Calculated properties

[LDA] perovskite CaTiO3 with 1 Ti vacancy and 2 O vacancies in 8 formula units, lowest arrangement found, stress-free, space group P1, pseudocubic axes a ≤ b ≤ c, single domain at 0 K and fixed strain (remark: the same calculation in r2SCAN+rVV10 missed its lab check; the cell is polar, so this may be a frozen ferroelectric's response; r2SCAN+rVV10 overestimates undoped CaTiO3's permittivity): average static dielectric constant = 58.4, a-axis static dielectric constant = 58.3, b-axis static k value = 58.0, static relative permittivity along the c axis = 58.9
[RPBE//PBE0-D3(BJ)] gas-phase reaction Al(CH2CHCH2)Cl2 → AlHCl2 + CH2CCH2 (remark: not checked against measurements): enthalpy of reaction at 298 K = 129.2 kJ mol⁻¹
[ωB97M-V without VV10//ωB97X-D3(BJ)] gaseous Ni(CO)2(NMe3), name: dicarbonyl(trimethylamine)nickel (remark: not checked against measurements): α_iso (static, electronic) = 15.8 Å3
[r²SCAN+rVV10] a free-standing (110) film of 6 cation layers cut from tetragonal (P42/nmc) Hf0.5Zr0.5O2, indexed on a 3.6 × 3.6 × 5.2 Å cell, Hf and Zr in alternate planes, with 1 NH3 taken up on each face per 26 Å² cell (remark: not checked against measurements; it may have no barrier to the lower form; only metastable): avg. M–NH₂ bond length (surface NH₂, bound to 2 cations) = 2.32 Å, Bader group charge averaged over surface NH₂ species with 2-fold cation coordination = -0.63 e, average surface M–O_2c bond length = 2.01 Å, average net atomic charge (Bader) of surface oxygen with 2 cation neighbors = -1.26 e, average surface M–O_3c bond length = 2.12 Å, average net atomic charge (Bader) of surface oxygen with 3 cation neighbors = -1.34 e
[ωB97M-V//r²SCAN+rVV10] RuCpEt(CO)2 adsorbed on α-cristobalite SiO2(101) with 2.4 OSiMe3 and 2.4 OH per nm², coverage 0.61 per nm², intact (remark: not checked against measurements; one of several forms of this termination): adsorption energy E_ads (negative = exothermic) = -0.61 eV
[DD-RSH-CAM] bixbyite indium(III) oxide [No. 206], indium-site ruthenium, on the 8a site with 6 O neighbours at a mean 2.18 Å: shortest Ru–O separation, defect charge 0 = 2.09 Å, ruthenium displacement from the lattice site in the 0 charge state = 0.00 Å
[transition-state theory with Eckart tunneling on r²SCAN-D4//ωB97X-D3(BJ)] the gas-phase reaction Al(CH3CH(CH3)O)(CH3)2 + cyclo[OSiH2OSiH2OSiH2OSiH2] → Al(OSiH2OSiH2OSiH2OSiH2OCH(CH3)2)(CH3)2, second reactant: a molecular model of a siloxane ring of four Si; surface modeled: silica (remark: not checked against measurements; overstated, as the saddle lies below the reactants): log10 of the high-pressure-limit rate constant (cm³ molecule⁻¹ s⁻¹) at 100 °C = -9.6, log10 of the high-pressure-limit rate constant (cm³ molecule⁻¹ s⁻¹) at 200 °C = -9.6, log10 of the high-pressure-limit rate constant (cm³ molecule⁻¹ s⁻¹) at 300 °C = -10.3, log10 of the high-pressure-limit rate constant (cm³ molecule⁻¹ s⁻¹) at 400 °C = -11.2
[r²SCAN+rVV10] midpoint geometry between the AbA-BcB and AbA-CaC stacking orders of R-type bilayer MoSe₂, sites lettered from the bottom, anions in capitals, doped by two symmetric gates, carriers at 300 K, atoms held fixed (remark: not checked against measurements): F_elec w.r.t. AbA BcB stacking at a 2D electron density of 3×10¹³ cm⁻² = 15.05 meV per unit cell
[B2GP-PLYP-D3(BJ)//ωB97X-D3(BJ)] the gas-phase ion-pair formation e⁻ + P(vinyl)3 → P(vinyl)2⁺ + C2H3⁻ + e⁻ (remark: not checked against measurements): reaction threshold energy from thermochemistry at 0 K = 9.86 eV
[rev-vdW-DF2] surface reaction Al(acac)(ads) → Al(ads) + acac(ads) on Mo(111), acac: acetylacetonate (remark: this method missed its lab check; DFT didn't follow the whole path): intrinsic activation energy of the surface step, from the adsorbed reactant = 0.89 eV
[optB88-vdW//rev-vdW-DF2] decomposition of adsorbed SiH₄ to adsorbed SiH₃ and adsorbed H on silicon-terminated C54 TiSi₂(111) with 17.6 preadsorbed titanium atoms per square nanometer, 1.36 nm² cell (remark: the same calculation in rev-vdW-DF2 missed its lab check on clean surfaces' barriers; the program warned about an electronic state; the saddle is mainly another motion than the bond's breaking; the clean surface's value is doubtful; it binds differently on the clean surface): transition-state destabilisation relative to the clean surface, both energies referenced to the gas (positive = less stable) = -0.17 eV
[r²SCAN-D4//ωB97X-D3(BJ)] the gas-phase dissociation ZnCl(OSiH3) → Zn(OSiH3) + Cl (remark: not checked against measurements): BDE at 0 K = 4.42 eV
[transition-state theory on r²SCAN+rVV10] Si(100)-(2×1), with one H on each dimer atom, reaction GeH4 → GeH3* + H* (opening one of the surface's Si-Si bonds), 1.18 nm² cell, gas at 10 Pa (remark: this method missed its lab check on sticking probabilities): log10 of the site-normalized net reaction rate in s⁻¹ at 150 °C, with competing channels neglected = -23.2, log10 of the site-normalized net reaction rate in s⁻¹ at 250 °C, with competing channels neglected = -18.3, log10 of the site-normalized net reaction rate in s⁻¹ at 350 °C, with competing channels neglected = -14.9, log10 of the site-normalized net reaction rate in s⁻¹ at 450 °C, with competing channels neglected = -12.5
[HSE06 on r²SCAN+rVV10 geometries] GaN (wurtzite), Ca content 25% and Hf content 25% of cation sites, stress-free, one quasi-random Ga24Ca12Hf12N48 cell, lowest unconstrained path found for polarization reversal in 48 formula units: calculated energy band gap (at the transition state) = 2.35 eV
[r2SCAN] antipolar orthorhombic (Pbca) Hf0.5Zr0.5O2 with Si on 6.25% of the cation sites, clamped to the polar phase's (001) plane at +3% biaxial strain, in its own lowest orientation, one quasi-random Hf15Zr15Si2O64 cell (remark: not checked against measurements): calculated energy band gap (counting any defect levels) = 4.10 eV
[RPBE//r²SCAN+rVV10] aluminum (110) surface, bare before adsorption, with 2.2 × 10¹⁴ Cl atoms/cm² adsorbed, removal of one surface atom as AlCl(g), 0.90 nm² cell (remark: not checked against measurements; an upper bound): energy of removal at the most favourable site found, using surface ligands where any are needed = 1.71 eV